| Crystal | System | Functional | Remark | Result |
|---|---|---|---|---|
| the gas-phase dissociative electron attachment e⁻ + Cu(acac)(NH3) → Cu(NH3) + acac⁻ | acac: acetylacetonato | PBE0-D3(BJ)//ωB97X-D3(BJ) | not checked against measurements | thermochemical threshold E_th(0 K) 1.22 eV |
| isolated neutral Mo–Sb atom pair | energies in the center-of-mass system, collision at zero impact parameter, lowest state found | scalar-relativistic LDA | not checked against measurements | internuclear separation at closest approach for E = 1000 eV 0.703 Å; internuclear separation at closest approach for E = 3000 eV 0.503 Å |
| HCOO* → HCO* + O* on Ir(211) | - | harmonic transition-state theory on rev-vdW-DF2 | this method missed its lab check on barriers | log10(k_f/s⁻¹) at 200 °C -1.5; log10(k_f/s⁻¹) at 300 °C 0.9; log10(k_f/s⁻¹) at 400 °C 2.6; log10 of the reverse reaction rate per site in s⁻¹ at unit coverages and 300 °C 0.6 |
| dehydrated amorphous SiO2 surface exposing strained silicon atoms and bearing 1.4 free OH groups per square nanometer | surface O atom (bonded to Si, and to Si of the adsorbate; 0.8 Å below the adsorbate-free surface's top heavy atom) beside reacted Si2Cl6 (split into Cl5Si2 (on O) and Cl (on Si)), areal coverage of 0.69 per square nanometer | r2SCAN on r2SCAN+rVV10 geometries | one small patch, and a learned potential made the glass; the surface is metastable, as it has a lower form; other products may be lower | ground-state Bader charge of O -1.61 e; QTAIM charge of O in the presence of the core hole, including the hole's charge -0.92 e |
| H-containing amorphous SiOCN (11 at.% H, simulated as Si40O40N18C10H14) | reaction Si-C + H2O → Si-OH + H-C of one molecule with one Si-C bond, single site chosen for a low-energy transition state: bond length 1.98 Å, Si under attack with 3 O and 1 C neighbors, departing C with 2 H and 2 Si neighbors and angles to the bond of 101°, 102° and 140° | transition-state theory on r2SCAN+rVV10 | not checked against measurements; the glass is a bond-switching model; no tunnelling or back reaction | log10 of the pre-exponential factor in s⁻¹ at 25 °C, including the zero-point contribution 15.1; log10 of the reaction rate constant k in s⁻¹ at 400 °C, starting from the molecular precursor state beside the bond 10.3; log10(r/s⁻¹) for the per-bond rate r at 400 °C and an equilibrium gas pressure of 1 bar 0.2; log10 of the pre-exponential factor in s⁻¹ at 400 °C, including the zero-point contribution 14.3; log10 of the reaction rate constant k in s⁻¹ at 900 °C, starting from the molecular precursor state beside the bond 11.8; log10(r/s⁻¹) for the per-bond rate r at 900 °C and an equilibrium gas pressure of 1 bar 2.3 |
| a-InGaZnO4 (low density, 5.24 g/cc) | O atom (bonded to 1 In, 1 Ga and 1 Zn; 2.85 Å from the defect) at an O vacancy holding one H (charge +1; as H on metal; the missing O was bonded to 1 In, 1 Ga and 1 Zn; nearest metals Ga at 1.6 Å, Zn at 2.1 Å, In at 2.5 Å, Zn at 3.0 Å and In at 3.6 Å) | r²SCAN | not checked against measurements; a learned potential made the glass; without the cell's charged background, about 0.2 eV higher per unit of positive charge; with the core hole its sign may differ | initial-state O 1s binding energy relative to the average for oxygen in the defect-free film 0.03 eV; O 1s binding energy shift without final-state effects, relative to the same atom in the absence of the defect 0.20 eV |
| isolated neutral Rh–Ag atom pair | lowest of the calculated electronic states | scalar-relativistic r2SCAN | - | HOMO level at 2.4 Å separation -5.05 eV |
| otherwise H-covered Si(001)-2×1 | band of the bend of GeH bonded to Ge and two Si (2 modes per cell) at the reacting site after the step AsH3(g) → AsH2* + H* (at the two atoms of one dimer (bare Ge and bare Ge)), 2.4 nm² cell | r2SCAN+rVV10 | the product may have lower forms | harmonic frequency ω of the band's lowest-frequency mode 555 cm⁻¹; highest harmonic normal-mode frequency within the band 574 cm⁻¹ |
| germanium solute at the Σ3[1-10](112) symmetrical tilt grain boundary in body-centered cubic molybdenum | one solute per 0.73 nm² of GB, occupying the Mo site that is most compressed | r²SCAN | this method missed its lab check | energy of the segregated solute minus that of the solute on a substitutional site in bulk Mo 0.04 eV |
| HfCl4 on 1 ML H-capped Ge(111) (one H atop each top Ge) | molecular adsorption, coverage 0.80 nm⁻² | rev-vdW-DF2//r2SCAN+rVV10 | not checked against measurements | adsorbate binding energy E_b (more negative = stronger binding) -0.37 eV |
| aqueous cleavage of the Si-N bond of Si(NH2)2(OH)-NHSiH3 (a cluster model of silicon nitride) by H2O2 (keeping its O-O bond) | plus 3 explicit H2O, etchant conc. 1 M, proceeding associatively | B3LYP-D4/C-PCM | this method missed its lab check; ωB97M-V's Si-N barriers are far below those from measured etch rates | Gibbs energy change at 25 °C on going from the structure at the foot of the ωB97M-V barrier to the one at its top 59.9 kJ mol⁻¹ |
| gaseous triisobutylaluminium (Al(iBu)3) | Al atom (bonded to 3 C), molecule in isolation | RPBE ΔSCF on r2SCAN+rVV10 geometries | its lab check passed, but lacked some of these elements | Al 2p3/2 XPS peak shift in binding energy, referenced to Al with 3 bonded Cl neighbours in AlCl3 vapour -3.77 eV |